Calculated properties

A substitutional Ni dopant (14-fold site) in omega-phase titanium (1 in 36) was studied in r2SCAN meta-GGA, where its ΔE$_{sub}$ equals 0.6 eV. Zn substituting for In (6-fold site) in In3S4 (I41/amd) (1 in 12) was studied in HSE06 hybrid DFT, where its density of states within about 0.4 eV of the Fermi energy equals 0.253 states/eV per atom. The neutral Zr vacancy (site 1 of 3) in tetragonal Zr$_{7}$TiN$_{8}$ (P4/mmm, no. 123) (32-atom cell) was studied in r2SCAN meta-GGA, where its density of states within about 0.4 eV of the Fermi energy equals 0.342 states/eV per atom. The (10-10) surface of ScAuIn (P63/mmc) (12.4 Å film) was studied in HISS, where its work function φ equals 3.0 eV. Within r2SCAN meta-GGA, a neutral Se self-interstitial in monoclinic Cd$_{3}$Zn$_{3}$TeS$_{3}$Se$_{2}$ (Cm, no. 8) (36-atom cell) is found to have a calculated maximum bandgap in the neighbourhood of the Fermi energy of 1.123 eV and a calculated HOMO-LUMO gap of 1.123 eV. Cr3B2 (P4/mbm) was studied in GGA-PBEsol, where its density of states within about 0.4 eV of the Fermi energy equals 0.793 states/eV per atom. Within SG4, the neutral Al vacancy (next to 12 Al) in cubic TaAl$_{7}$ (Fm-3m, no. 225) (64-atom cell) is found to have a density of states within about 0.4 eV of the Fermi energy of 0.617 states/eV per atom. Within HSE12s, a slab cut parallel to the (101) plane of Rh$_{5}$Zn (about 10 Å thick ({331} on the underlying cubic axes), with Pt for the outermost Rh) is found to have a work function φ of 4.9 eV. Within GGA-PBEsol, the (110) surface plane of cubic ZrAu$_{2}$Al (Fm-3m, no. 225) (4.6 Å film) is found to have a density of states within about 0.2 eV of the Fermi energy of 0.792 states/eV per atom. Hg-site vanadium (site 5 of 7) in triclinic Hg$_{7}$Se$_{2}$Te$_{5}$ (P1, no. 1) (1 in 14) was studied in BEEF-vdW (remark: doubtful: it includes the strain energy of another functional's geometry), where its ΔE$_{sub}$ equals -0.1 eV. The (110) surface of Sc3BiTe2 (I4/mmm) (11.7 Å film) was studied in r2SCAN meta-GGA, where its surface energy σ equals 0.3 J/m2. Within GGA-PBEsol, a neutral Ag-on-Sr antisite in SrAg2Te2 (I4/mmm) (25-atom cell, from the pure elements) is found to have a formation enthalpy of 4.2 eV. The (0001) surface plane of hexagonal Ni$_{3}$In (P6$_{3}$/mmc, no. 194) (4.2 Å film) was studied in r2SCAN meta-GGA, where its magnetization M equals 0.4 Bohr magnetons per atom. Hf-site Zr in orthorhombic HfPdSi (Pnma, no. 62) (1 in 16) was studied in HISS, where its calculated HOMO-LUMO gap equals 0.000 eV. O-site S (site 1 of 3) in orthorhombic SiO$_{2}$ (silica) (Ama2, no. 40) (1 in 32) was studied in GGA-PBEsol, where its ΔE$_{sub}$ equals 3.6 eV. monoclinic Pd$_{3}$Au$_{2}$SnAs$_{2}$ (Cm, no. 8) was studied in HSE06 hybrid DFT, where its mean atomic volume equals 18 Å³ per atom.